We ran HSE on an interstitial O atom close to the interface of HfO2/SiO2 with Si0.75Ge0.25(001) pseudomorphically strained to Si (0.9 Å into the amorphous SiO2 from interface 1, the upper (001) face of Si0.75Ge0.25 against SiO2, bonded to 2 Si at charge 0, bonded to 2 Si at charge -2) (remark: one site in one model; shallow levels aren't counted; the defect moves or rebonds away from this site; its depth differs with its charge) and found that its stable charge across the gap of Si0.75Ge0.25 is -2 e.